Calculated properties

| Formula | Method | Remark | Result |
|---|---|---|---|
| a single Ni adatom on Ru(0001) under 1.5% of biaxial compression | transition-state theory on RPBE with r²SCAN+rVV10's prefactor | not checked against measurements | rate per path of hopping in the easiest direction (25 °C) 1.4e+09 s⁻¹; rate per path of hopping in the easiest direction (100 °C) 6.8e+09 s⁻¹; rate per path of hopping in the easiest direction (250 °C) 4e+10 s⁻¹; rate per path of hopping in the easiest direction (400 °C) 1.1e+11 s⁻¹ |
| individual Cr atom on the (0001) surface of Mg | transition-state theory on PBEsol with r²SCAN+rVV10's prefactor | the same calculation in r2SCAN+rVV10 missed its lab check on barriers; only a scale, as the barrier is under 3 kT | rate per path of hopping in the easiest direction (25 °C) 9.2e+11 s⁻¹; rate per path of hopping in the easiest direction (100 °C) 1e+12 s⁻¹; rate per path of hopping in the easiest direction (250 °C) 1.1e+12 s⁻¹; rate per path of hopping in the easiest direction (400 °C) 1.2e+12 s⁻¹ |
| individual Zn atom on the (111) surface of Rh | transition-state theory on RPBE with PBEsol's prefactor | the same calculation in r2SCAN+rVV10 missed its lab check on barriers | rate per path of hopping in the easiest direction (25 °C) 7.3e+10 s⁻¹ |
| lone Al adatom on an Cr-doped Al(111) surface (1/4 of top-layer sites substituted) | transition-state theory on r²SCAN+rVV10 with PBEsol's prefactor | not checked against measurements; the added element's arrangement is assumed | rate per path of hopping in the easiest direction (25 °C) 5.9e+09 s⁻¹; rate per path of hopping in the easiest direction (100 °C) 1.6e+10 s⁻¹ |
| a single W adatom on Ti(0001) under 3% of biaxial tension | transition-state theory on PBEsol | not checked against measurements; functionals disagree on its spin; the prefactor is assumed, and may be tenfold off | rate per path of hopping in the easiest direction (25 °C) 1.2e+10 s⁻¹; rate per path of hopping in the easiest direction (100 °C) 5.2e+10 s⁻¹; rate per path of hopping in the easiest direction (250 °C) 3.1e+11 s⁻¹ |
| a single N adatom on bare θ-TaN(0001), ending in Ta | transition-state theory on RPBE | the same calculation in r2SCAN+rVV10 missed its lab check on barriers; the prefactor is assumed, and may be tenfold off | rate per path of hopping in the easiest direction (25 °C) 2700 s⁻¹; rate per path of hopping in the easiest direction (100 °C) 260000 s⁻¹; rate per path of hopping in the easiest direction (250 °C) 5e+07 s⁻¹; rate per path of hopping in the easiest direction (400 °C) 1e+09 s⁻¹ |
| individual Hf atom on the (100) surface of Pt | transition-state theory on r²SCAN+rVV10 | this method missed its lab check on barriers | rate per path of hopping in the easiest direction (25 °C) 7.9e-17 s⁻¹; rate per path of hopping in the easiest direction (100 °C) 4.2e-11 s⁻¹; rate per path of hopping in the easiest direction (250 °C) 0.00014 s⁻¹; rate per path of hopping in the easiest direction (400 °C) 0.58 s⁻¹ |
| lone Os ad-atom directly on TaC(100), with no layer in between | transition-state theory on RPBE with r²SCAN+rVV10's prefactor | the same calculation in r2SCAN+rVV10 missed its lab check on barriers | rate per path of hopping in the easiest direction (25 °C) 70000 s⁻¹; rate per path of hopping in the easiest direction (100 °C) 1.7e+06 s⁻¹; rate per path of hopping in the easiest direction (250 °C) 6.6e+07 s⁻¹; rate per path of hopping in the easiest direction (400 °C) 5e+08 s⁻¹ |
| single In atom adsorbed on the H-passivated Si(100)-2×1 surface with one H per dimer atom | transition-state theory on r²SCAN+rVV10 | this method missed its lab check on barriers; may depend on the cell and k-mesh | rate per path of hopping in the easiest direction (25 °C) 2.6e+07 s⁻¹; rate per path of hopping in the easiest direction (100 °C) 2e+08 s⁻¹; rate per path of hopping in the easiest direction (250 °C) 2.1e+09 s⁻¹; rate per path of hopping in the easiest direction (400 °C) 7.5e+09 s⁻¹ |
| individual Nb atom on the (100) surface of Cu | transition-state theory on PBEsol with r²SCAN+rVV10's prefactor | the same calculation in r2SCAN+rVV10 missed its lab check on barriers | rate per path of hopping in the easiest direction (25 °C) 27 s⁻¹; rate per path of hopping in the easiest direction (100 °C) 4500 s⁻¹; rate per path of hopping in the easiest direction (250 °C) 1.5e+06 s⁻¹; rate per path of hopping in the easiest direction (400 °C) 3.8e+07 s⁻¹ |
| individual O atom on the (111) surface of Au | transition-state theory on RPBE with r²SCAN+rVV10's prefactor | the same calculation in r2SCAN+rVV10 missed its lab check on barriers | rate per path of hopping in the easiest direction (25 °C) 350000 s⁻¹; rate per path of hopping in the easiest direction (100 °C) 1e+07 s⁻¹; rate per path of hopping in the easiest direction (250 °C) 5e+08 s⁻¹; rate per path of hopping in the easiest direction (400 °C) 4.2e+09 s⁻¹ |
| lone Mn atom adsorbed on Mo(110) with both in-plane lattice constants expanded by 3% | transition-state theory on r²SCAN+rVV10 | not checked against measurements | rate per path of hopping in the easiest direction (25 °C) 5.9e+07 s⁻¹; rate per path of hopping in the easiest direction (100 °C) 4.9e+08 s⁻¹; rate per path of hopping in the easiest direction (250 °C) 5.4e+09 s⁻¹; rate per path of hopping in the easiest direction (400 °C) 2.1e+10 s⁻¹ |
| individual Mo atom on the (100) surface of Ta | transition-state theory on PBEsol with r²SCAN+rVV10's prefactor | the same calculation in r2SCAN+rVV10 missed its lab check on barriers | rate per path of hopping in the easiest direction (25 °C) 7.9e-12 s⁻¹; rate per path of hopping in the easiest direction (100 °C) 4.5e-07 s⁻¹; rate per path of hopping in the easiest direction (250 °C) 0.12 s⁻¹; rate per path of hopping in the easiest direction (400 °C) 120 s⁻¹ |
| individual In atom on the (110) surface of Nb | transition-state theory on RPBE with r²SCAN+rVV10's prefactor | the same calculation in r2SCAN+rVV10 missed its lab check on barriers | rate per path of hopping in the easiest direction (25 °C) 5.6e+10 s⁻¹ |
| a single Sb adatom on monolayer 1T-ZrS2 | transition-state theory on rev-vdW-DF2 | the same calculation in r2SCAN+rVV10 missed its lab check on barriers; assumes that the spin changes freely along the path; the prefactor is assumed, and may be tenfold off | rate per path of hopping in the easiest direction (25 °C) 1.1e+07 s⁻¹; rate per path of hopping in the easiest direction (100 °C) 2e+08 s⁻¹; rate per path of hopping in the easiest direction (250 °C) 5.8e+09 s⁻¹; rate per path of hopping in the easiest direction (400 °C) 4e+10 s⁻¹ |
| lone Pt atom adsorbed on Ag(111) with both in-plane lattice constants expanded by 3% | transition-state theory on PBEsol with r²SCAN+rVV10's prefactor | not checked against measurements; only a scale, as the barrier is under 3 kT | rate per path of hopping in the easiest direction (25 °C) 1.3e+11 s⁻¹; rate per path of hopping in the easiest direction (100 °C) 2.3e+11 s⁻¹; rate per path of hopping in the easiest direction (250 °C) 4.3e+11 s⁻¹; rate per path of hopping in the easiest direction (400 °C) 6.1e+11 s⁻¹ |
| adsorbed Ru monomer on ML 1T-PtSe2 | transition-state theory on PBEsol | the same calculation in r2SCAN+rVV10 missed its lab check on barriers; the prefactor is assumed, and may be tenfold off | rate per path of hopping in the easiest direction (25 °C) 0.0014 s⁻¹; rate per path of hopping in the easiest direction (100 °C) 2.5 s⁻¹; rate per path of hopping in the easiest direction (250 °C) 13000 s⁻¹; rate per path of hopping in the easiest direction (400 °C) 1.7e+06 s⁻¹ |
| lone Ti ad-atom directly on RuAl(110), with no layer in between | transition-state theory on rev-vdW-DF2 | the same calculation in r2SCAN+rVV10 missed its lab check on barriers | rate per path of hopping in the easiest direction (25 °C) 1.3e-07 s⁻¹; rate per path of hopping in the easiest direction (100 °C) 0.0015 s⁻¹; rate per path of hopping in the easiest direction (250 °C) 63 s⁻¹; rate per path of hopping in the easiest direction (400 °C) 23000 s⁻¹ |
| a single Al adatom on TiN(111), with a full layer of F in the places of the next N | transition-state theory on r²SCAN+rVV10 | this method missed its lab check on barriers; the adatom is metastable, as it's lower once it enters or rearranges the surface; an idealized termination | rate per path of hopping in the easiest direction (25 °C) 8.7e+10 s⁻¹ |
| single Co adatom on a coherently strained Ru bilayer on a substrate of Ir(111) | transition-state theory on RPBE with r²SCAN+rVV10's prefactor | not checked against measurements; the added element's arrangement is assumed | rate per path of hopping in the easiest direction (25 °C) 5.4e+07 s⁻¹; rate per path of hopping in the easiest direction (100 °C) 4.9e+08 s⁻¹; rate per path of hopping in the easiest direction (250 °C) 6.1e+09 s⁻¹; rate per path of hopping in the easiest direction (400 °C) 2.5e+10 s⁻¹ |
| a single Fe adatom on bare TiC(100) | transition-state theory on r²SCAN+rVV10 | this method missed its lab check on barriers | rate per path of hopping in the easiest direction (25 °C) 3.3e+09 s⁻¹; rate per path of hopping in the easiest direction (100 °C) 1.4e+10 s⁻¹; rate per path of hopping in the easiest direction (250 °C) 7.7e+10 s⁻¹; rate per path of hopping in the easiest direction (400 °C) 2e+11 s⁻¹ |
| Zn monomer on monolayer MoTe2 | transition-state theory on r²SCAN+rVV10 | this method missed its lab check on barriers; only a scale, as the barrier is under 3 kT | rate per path of hopping in the easiest direction (25 °C) 2.3e+11 s⁻¹; rate per path of hopping in the easiest direction (100 °C) 3e+11 s⁻¹; rate per path of hopping in the easiest direction (250 °C) 4.2e+11 s⁻¹; rate per path of hopping in the easiest direction (400 °C) 5e+11 s⁻¹ |
| lone Sn ad-atom directly on InAs(110), with no layer in between | transition-state theory on HSE06//r²SCAN+rVV10 with r²SCAN+rVV10's prefactor | the same calculation in r2SCAN+rVV10 missed its lab check on barriers; the adatom is metastable, as it's lower once it enters or rearranges the surface | rate per path of hopping in the easiest direction (25 °C) 710000 s⁻¹; rate per path of hopping in the easiest direction (100 °C) 1.4e+07 s⁻¹; rate per path of hopping in the easiest direction (250 °C) 4e+08 s⁻¹; rate per path of hopping in the easiest direction (400 °C) 2.6e+09 s⁻¹ |
| a single Cu adatom on monolayer h-BN under 1.5% of biaxial tension | transition-state theory on PBEsol with r²SCAN+rVV10's prefactor | the same calculation in r2SCAN+rVV10 missed its lab check on barriers; only a scale, as the barrier is under 3 kT | rate per path of hopping in the easiest direction (250 °C) 1.1e+11 s⁻¹; rate per path of hopping in the easiest direction (400 °C) 2e+11 s⁻¹ |